Calculated properties

At the optB88-vdW//r2SCAN+rVV10 level, the reaction O-H* + Mo(NtBu)2(NMe2)2 → O-Mo(NtBu)2(NMe2)* + HNMe2 (Mo(NtBu)2(NMe2)2 = bis(tert-butylimido)bis(dimethylamido)molybdenum) at a full inhibitor layer of trimethoxy(propyl)silane (bound by Si(nPr)(OMe)3 + H* → SiC5H13O2* + CH4O; 2.8 per nm²), less one molecule per cell, on amorphous SiO2 with 4.1×10¹⁴ OH/cm² (1.45 nm² supercell) (remark: not checked against measurements; one patch of a glass that a learned potential made; the slab has a lower form) shows a TS energy relative to separated reactants of -0.60 eV, an activation energy Ea referenced to the adsorbed state of 0.77 eV, a ΔE, separated reactants → adsorbed products of -1.19 eV and a ΔE, separated reactants → separated products of -0.03 eV.